Calculated properties

ordered Hf0.25Zr0.75IrAs in P-43m
functional: r²SCAN0
mixing energy relative to ZrIrAs and HfIrAs in the F-43m structure: -0.543 meV/atom